{"compound": "wurtzite AlN", "space_group": "P63mc", "system": "Mo on Al's site, charge 0, spin 1/2, about Cs symmetry, nucleus: N with 3 Al at 1.87 Å and 1 Mo at 2.22 Å, 2.22 Å from the atom with the most spin", "method": "DFT-HSE06", "remark": "the ground state is unsure", "isotropic ¹⁴N hyperfine coupling a [MHz]": -2.40, "axial ¹⁴N hyperfine coupling b (A∥ = a + 2b) [MHz]": 1.28, "quadrupole coupling eQVzz/h of ¹⁴N [MHz]": 0.89, "field-gradient asymmetry η": 0.48, "net spin on the atom (in its Voronoi cell) [electrons]": 0.019, "net s spin on the atom (in its PAW sphere) [electrons]": -0.001}